First-principles data

Fe4C in Pm-3m, No. 221 by PBEsol → density of states within about 0.2 eV of the Fermi level 1.196 states/eV per atom, spin polarisation near the Fermi level -38.55 %, largest spin moment on one atom 2.837 μB